Within r2SCAN meta-GGA, La2MoO6 [P21/c] is found to have an elastic constant (C44) of 53.4 GPa, an elastic constant (C55) of 33.9 GPa, an elastic constant (C66) of 44.9 GPa, an elastic constant (C15) of -4.0 GPa, an elastic constant (C25) of -3.9 GPa and an elastic constant (C35) of 3.9 GPa.

Sr3Au2Si4 [C2/m] was studied in r2SCAN meta-GGA, where its elastic constant (C11) equals 104 GPa, its elastic constant (C12) equals 46.6 GPa, its elastic constant (C13) equals 43.1 GPa, its elastic constant (C22) equals 125 GPa, its elastic constant (C23) equals 52.6 GPa and its elastic constant (C33) equals 118 GPa.